Computed values

When the S_N defect (site 2 of 6) in Ga4ScAlN6 (space group Cm) (1 out of 18) is calculated with MACE-MPA-0 (machine-learned potential), the substitution energy E_sub is 1.73 eV.
When the Sn_Zr defect in Zr2TaC2N (space group I4/mmm) (1 out of 10) is calculated with TPSS (remark: doubtful: it includes the strain energy of another functional's geometry), the substitution energy E_sub is 5.60 eV.